DFT results

| compound | system | theory | remark | initial-state O 1s binding energy relative to the average for oxygen in the defect-free film [eV] | initial-state O 1s core-level shift (CLS) from the same atom's binding energy in the pristine structure [eV] |
|---|---|---|---|---|---|
| amorphous InGaZnO_x (In/Ga/Zn molar ratio 2/1/1) | O atom (bonded to 1 In, 1 Ga and 2 Zn; 2.26 Å from the defect) at interstitial H (charge -1; as a hydroxyl; nearest metals Zn at 2.4 Å, Zn at 2.4 Å, Ga at 2.8 Å, In at 2.9 Å and Ga at 3.0 Å) | DFT-r2SCAN | not checked against measurements; a learned potential made the glass; it may ionize in a larger cell; metals trap two of the electrons, and in HSE06 such forms are almost never as stable as charge +1; without the cell's charged background, about 0.2 eV higher per unit of positive charge; with the core hole its sign may differ | -0.05 | 0.04 |
| amorphous In-Ga-Zn oxide (In:Ga:Zn = 1:3:6) | O atom (bonded to 3 Zn; 3.90 Å from the defect) at interstitial H (charge +1; as a hydroxyl; nearest metals Zn at 2.4 Å, Zn at 2.4 Å, Zn at 2.6 Å, Ga at 2.8 Å and Zn at 2.8 Å) | DFT-r2SCAN | not checked against measurements; a learned potential made the glass; includes a lasting rearrangement of the glass; without the cell's charged background, about 0.2 eV higher per unit of positive charge; with the core hole its sign may differ | -0.79 | 0.04 |